Relaxed structures from a DFT study of the aqueous cleavage of the Si-Ge bond of SiH2(GeH3)-GeH3 (a cluster model of SiGe) by F⁻; 6 further explicit waters

They can include metastable forms and fragments. Learned potentials proposed many of the starting structures.

The reactants' complex (1 F, 2 Ge, 20 H, 6 O and 1 Si atoms, charge -1, singlet), relaxed in B3LYP-D4 in a continuum of water:
30
pbc="F F F"
Ge 0.548 -3.212 1.64
Si -0.327 -1.028 2.061
Ge -2.588 -0.915 1.3
F -0.47 1.275 -1.53
O 0.008 -1.278 -1.762
O -1.296 2.727 0.479
O 2.608 -1.209 -0.889
O 2.116 1.576 -0.933
O -0.795 2.382 -3.881
O 1.366 2.967 1.387
H 0.028 -4.217 2.689
H 0.117 -3.712 0.246
H 2.092 -3.218 1.691
H -0.276 -0.745 3.521
H 0.498 -0.01 1.366
H -3.457 -1.945 2.053
H -3.209 0.481 1.525
H -2.665 -1.237 -0.206
H -0.247 -0.321 -1.656
H -0.659 -1.778 -1.27
H -1.894 2.188 1.018
H -1.039 2.143 -0.285
H 1.66 -1.345 -1.137
H 2.703 -1.615 -0.015
H 2.409 0.643 -0.84
H 1.166 1.494 -1.193
H 0.097 2.554 -4.216
H -0.654 1.964 -2.991
H 0.403 2.93 1.193
H 1.755 2.462 0.637

The products' complex (1 F, 2 Ge, 20 H, 6 O and 1 Si atoms, charge -1, singlet), relaxed in B3LYP-D4 in a continuum of water:
30
pbc="F F F"
Ge 1.276 1.096 2.958
Si 1.548 -0.48 1.16
Ge 0.283 -0.429 -3.235
F 3.005 0.458 0.578
O -1.086 -2.881 -0.326
O -2.009 0.418 1.053
O 0.011 -1.365 1.607
O -0.793 2.349 -0.489
O 1.974 2.866 -0.308
O -3.198 -1.228 -0.897
H 0.175 2.147 2.668
H 0.827 0.396 4.27
H 2.548 1.907 3.319
H 2.427 -1.657 1.403
H 0.954 -0.261 -0.18
H 1.403 0.575 -2.914
H 0.661 -1.818 -2.691
H 0.095 -0.518 -4.762
H -0.466 -2.832 -1.071
H -0.65 -2.357 0.401
H -0.873 1.982 -1.382
H -2.526 -0.081 0.381
H 0.001 -1.768 2.489
H -1.313 -0.226 1.332
H -1.201 1.656 0.093
H -1.032 0.04 -2.591
H 1.013 2.658 -0.333
H 2.401 2.033 -0.024
H -3.002 -0.808 -1.748
H -2.454 -1.868 -0.759

An intermediate (1 F, 2 Ge, 20 H, 6 O and 1 Si atoms, charge -1, singlet), relaxed in B3LYP-D4 in a continuum of water:
30
pbc="F F F"
Ge -1.047 -1.084 2.901
Si 0.861 -0.346 1.44
Ge 0.583 1.957 2.024
F 2.301 0.145 0.255
O 2.815 -1.775 -1.561
O -1.713 -1.769 -1.954
O -2.715 0.247 -0.394
O -1.239 2.407 -1.163
O 1.207 1.472 -1.876
O 0.664 -0.936 -3.139
H -2.457 -0.595 2.41
H -1.263 -2.632 3.009
H -1.061 -0.638 4.402
H 0.207 -0.934 0.244
H 1.86 -1.159 2.183
H -0.911 2.359 2.042
H 1.101 2.187 3.467
H 1.316 2.977 1.119
H 2.724 -2.632 -1.118
H 2.676 -1.105 -0.851
H -1.512 -2.51 -1.363
H -2.066 -1.06 -1.358
H -2.168 1.047 -0.602
H -2.568 0.069 0.55
H -0.323 2.095 -1.39
H -1.117 3.05 -0.448
H 1.648 1.094 -1.084
H 0.977 0.672 -2.409
H 1.39 -1.358 -2.625
H -0.169 -1.244 -2.71

An intermediate (1 F, 2 Ge, 20 H, 6 O and 1 Si atoms, charge -1, singlet), relaxed in B3LYP-D4 in a continuum of water:
30
pbc="F F F"
Ge 1.882 1.963 -1.516
Si 2.521 -0.112 -0.532
Ge 0.747 2.566 2.417
F 3.913 0.233 0.315
O -1.642 0.333 1.675
O -3.219 -2.008 -1.453
O -0.49 -2.165 1.889
O -0.7 -2.987 -0.75
O 0.387 -0.753 -1.802
O -2.042 0.445 -1.075
H 2.937 3.058 -1.246
H 1.746 1.809 -3.047
H 0.529 2.45 -0.966
H 1.632 -0.644 0.518
H 3.004 -1.145 -1.474
H 0.691 4.056 1.835
H 2.208 2.264 1.837
H 1.275 3.013 3.864
H -2.406 0.498 2.25
H -0.961 1.021 1.945
H -3.912 -2.142 -0.789
H -2.898 -1.08 -1.307
H 0.451 -1.991 2.043
H -0.904 -1.268 1.855
H -0.619 -2.75 0.205
H -1.633 -2.765 -0.977
H 0.55 -0.877 -2.749
H 0.055 -1.633 -1.468
H -1.937 0.468 -0.096
H -1.164 0.144 -1.4

An intermediate (1 F, 2 Ge, 20 H, 6 O and 1 Si atoms, charge -1, singlet), relaxed in B3LYP-D4 in a continuum of water:
30
pbc="F F F"
Ge 2.326 0.324 2.223
Si 3.243 0.225 0.019
Ge -2.375 0.375 2.164
F 4.89 0.389 0.388
O -0.707 1.98 -0.251
O -2.673 -1.483 -1.023
O 0.634 -0.231 -3.357
O -0.319 -2.058 0.285
O 1.12 0.001 -0.643
O -1.866 0.716 -2.482
H 1.576 -0.979 2.571
H 3.419 0.533 3.297
H 1.312 1.481 2.355
H 3.11 1.415 -0.847
H 3.315 -1.093 -0.646
H -1.51 -0.901 2.618
H -3.543 -0.522 1.511
H -3.121 0.522 3.572
H -1.222 1.67 0.548
H -0.462 2.901 -0.067
H -3.126 -1.124 -0.238
H -2.431 -0.685 -1.559
H 0.911 -0.208 -2.41
H 0.635 -1.171 -3.594
H -0.556 -1.796 1.194
H -1.16 -1.921 -0.22
H 0.53 0.778 -0.469
H 0.622 -0.786 -0.277
H -1.525 1.277 -1.752
H -1.049 0.37 -2.907
